| compound | space group | theory | net magnetic moment μ [μB per atom] |
|---|---|---|---|
| RuSb₂Sc₆ | P6̄2m | r2SCAN | 0.07 |